## zircon (ZrSiO4), P_Si–F_O center, charge -1, spin 1/2, about C1 symmetry, nucleus: O with 1 P at 1.65 Å and 2 Zr at 2.18 to 2.24 Å, 4.21 Å from the atom with the most spin
hybrid DFT (HSE06) results
remark: this charge is never the stable one
¹⁷O HFC principal value A_ii (lowest in magnitude): -20.5 MHz
principal component of A(¹⁷O) with the second-largest magnitude: -20.6 MHz
¹⁷O A-tensor eigenvalue of largest magnitude: -26.3 MHz
core contribution to the ¹⁷O Fermi contact term: 1.05 MHz

## cubic yttrium(III) oxide in Ia-3, v_Y–v_O center, charge 0, spin 1/2, on the Y site with 6 O at a mean 2.28 Å, about C1 symmetry, nucleus: O with 3 Y at 2.14 to 2.19 Å, 3.27 Å from the atom with the most spin
hybrid DFT (HSE06) results
remark: this charge is never the stable one
¹⁷O HFC principal value A_ii (lowest in magnitude): 0.32 MHz
principal component of A(¹⁷O) with the second-largest magnitude: 0.51 MHz
¹⁷O A-tensor eigenvalue of largest magnitude: -9.03 MHz
core contribution to the ¹⁷O Fermi contact term: 2.58 MHz

## hafnium dioxide in Pca21, v_O–Sc_Hf center, charge +2, spin 1/2, on the O site with 3 Hf at a mean 2.10 Å, about C1 symmetry, nucleus: O with 3 Hf at 2.10 to 2.14 Å, 2.59 Å from the atom with the most spin
hybrid DFT (HSE06) results
remark: the electron may be partly the host's own
¹⁷O HFC principal value A_ii (lowest in magnitude): -0.12 MHz
principal component of A(¹⁷O) with the second-largest magnitude: -0.36 MHz
¹⁷O A-tensor eigenvalue of largest magnitude: -19.3 MHz
core contribution to the ¹⁷O Fermi contact term: 5.06 MHz

## rutile SnO2 in P42/mnm, Ga on Sn's site next to Nb on Sn's site, charge +1, spin 1/2, about Cs symmetry, nucleus: O with 1 Ga at 2.17 Å and 2 Sn at 2.19 to 2.21 Å, with the most spin
hybrid DFT (HSE06) results
¹⁷O HFC principal value A_ii (lowest in magnitude): 78.7 MHz
principal component of A(¹⁷O) with the second-largest magnitude: 79.4 MHz
¹⁷O A-tensor eigenvalue of largest magnitude: -317 MHz
core contribution to the ¹⁷O Fermi contact term: 114 MHz

## sapphire (aluminium oxide), Ge_Al–Ca_Al center, charge -1, spin 1/2, about C3 symmetry, nucleus: O with 4 Al at 1.82 to 2.00 Å, 4.23 Å from the atom with the most spin, mean of 3 alike
hybrid DFT (HSE06) results
remark: this charge is never the stable one
¹⁷O HFC principal value A_ii (lowest in magnitude): -5.18 MHz
principal component of A(¹⁷O) with the second-largest magnitude: -5.24 MHz
¹⁷O A-tensor eigenvalue of largest magnitude: -7.53 MHz
core contribution to the ¹⁷O Fermi contact term: 0.44 MHz

## hexagonal lanthanum(III) oxide in P-3m1, Hf_La–Hf_La center, charge +1, spin 1/2, about C1 symmetry, nucleus: O with 1 Hf at 2.05 Å and 3 La at 2.39 to 2.46 Å, 2.05 Å from the atom with the most spin, mean of 2 alike
hybrid DFT (HSE06) results
remark: this charge is never the stable one
¹⁷O HFC principal value A_ii (lowest in magnitude): 0.17 MHz
principal component of A(¹⁷O) with the second-largest magnitude: 0.32 MHz
¹⁷O A-tensor eigenvalue of largest magnitude: -13.1 MHz
core contribution to the ¹⁷O Fermi contact term: 3.21 MHz

## hafnium orthosilicate in I41/amd, La_Hf–La_Hf center, charge -1, spin 1/2, about C2h symmetry, nucleus: O with 1 Si at 1.60 Å, 1 Hf at 2.09 Å and 1 La at 2.50 Å, 2.47 Å from the atom with the most spin, mean of 2 alike
hybrid DFT (HSE06) results
¹⁷O HFC principal value A_ii (lowest in magnitude): 10.1 MHz
principal component of A(¹⁷O) with the second-largest magnitude: 10.7 MHz
¹⁷O A-tensor eigenvalue of largest magnitude: -47.3 MHz
core contribution to the ¹⁷O Fermi contact term: 16.3 MHz

## magnesia, F_O–F_O center, charge +1, spin 1/2, about D2h symmetry, nucleus: O with 6 Mg at 2.09 to 2.10 Å, 4.66 Å from the atom with the most spin, mean of 8 alike
hybrid DFT (HSE06) results
remark: this charge is never the stable one
¹⁷O HFC principal value A_ii (lowest in magnitude): -10.2 MHz
principal component of A(¹⁷O) with the second-largest magnitude: -10.2 MHz
¹⁷O A-tensor eigenvalue of largest magnitude: -10.5 MHz
core contribution to the ¹⁷O Fermi contact term: -0.20 MHz

## monoclinic ZrO2 in P21/c, Mn on Zr's site, charge +2, spin 1/2, about C1 symmetry, nucleus: O with 3 Zr at 2.06 to 2.14 Å, 5.3 Å from the atom with the most spin
hybrid DFT (HSE06) results
remark: the ground state is unsure; may be spin-contaminated
¹⁷O HFC principal value A_ii (lowest in magnitude): -1.34 MHz
principal component of A(¹⁷O) with the second-largest magnitude: -1.69 MHz
¹⁷O A-tensor eigenvalue of largest magnitude: 33.9 MHz
core contribution to the ¹⁷O Fermi contact term: -10.1 MHz

## β-Ga2O3 in C2/m, As on Ga's site, charge +1, spin 1/2, on the Ga site with 4 O at a mean 1.84 Å, about Cs symmetry, nucleus: O with 1 As at 1.77 Å and 2 Ga at 1.90 to 2.11 Å, 1.77 Å from the atom with the most spin, mean of 2 alike
hybrid DFT (HSE06) results
remark: this charge is never the stable one
¹⁷O HFC principal value A_ii (lowest in magnitude): -41.2 MHz
principal component of A(¹⁷O) with the second-largest magnitude: -42.2 MHz
¹⁷O A-tensor eigenvalue of largest magnitude: -71.4 MHz
core contribution to the ¹⁷O Fermi contact term: 6.50 MHz

## rutile (titania), Ru_Ti, charge +1, spin 3/2, about D2h symmetry, nucleus: O with 3 Ti at 1.95 to 1.96 Å, 4.09 Å from the atom with the most spin, mean of 8 alike
hybrid DFT (HSE06) results
¹⁷O HFC principal value A_ii (lowest in magnitude): 0.08 MHz
principal component of A(¹⁷O) with the second-largest magnitude: 0.11 MHz
¹⁷O A-tensor eigenvalue of largest magnitude: -0.67 MHz
core contribution to the ¹⁷O Fermi contact term: 0.11 MHz

## alpha-quartz germanium oxide, H_i–Al_Ge center, charge +1, spin 1/2, about C1 symmetry, nucleus: O with 1 Al at 1.70 Å and 1 Ge at 1.73 Å, 2.7 Å from the atom with the most spin
hybrid DFT (HSE06) results
remark: HSE06, which gave the structure, may spread the hole too far
¹⁷O HFC principal value A_ii (lowest in magnitude): 4.91 MHz
principal component of A(¹⁷O) with the second-largest magnitude: 4.98 MHz
¹⁷O A-tensor eigenvalue of largest magnitude: -56.5 MHz
core contribution to the ¹⁷O Fermi contact term: 17.2 MHz

## low quartz (silicon dioxide), v_Si–S_O center, charge -1, spin 1/2, about C1 symmetry, nucleus: O with 1 Si at 1.58 Å, 2.22 Å from the atom with the most spin
hybrid DFT (HSE06) results
remark: this charge is never the stable one
¹⁷O HFC principal value A_ii (lowest in magnitude): -90.4 MHz
principal component of A(¹⁷O) with the second-largest magnitude: -91.2 MHz
¹⁷O A-tensor eigenvalue of largest magnitude: -229 MHz
core contribution to the ¹⁷O Fermi contact term: 37.6 MHz

## ordered Hf0.5Zr0.5O2 in Pc, Y_Zr–La_Hf center, polar orthorhombic phase, Hf and Zr in alternate (001) planes, charge -1, spin 1/2, about C1 symmetry, nucleus: O with 1 Hf at 2.02 Å, 1 Zr at 2.15 Å, 1 O at 2.28 Å and 1 La at 2.53 Å, 2.28 Å from the atom with the most spin
hybrid DFT (HSE06) results
remark: this charge is never the stable one; the defect's images may have set the spin's place
¹⁷O HFC principal value A_ii (lowest in magnitude): 16.7 MHz
principal component of A(¹⁷O) with the second-largest magnitude: 17.9 MHz
¹⁷O A-tensor eigenvalue of largest magnitude: -178 MHz
core contribution to the ¹⁷O Fermi contact term: 56.2 MHz